DFT results

[PW91] InBN2 (P3m1) (remark: doubtful: it includes the strain energy of another functional's geometry): formation energy per atom = 0.17 eV per atom
[DFT-r2SCAN] Ag: density of states within about 0.2 eV of the Fermi energy = 0.258 states/eV per atom, Fermi velocity averaged over the Fermi surface = 14.72 10⁵ m/s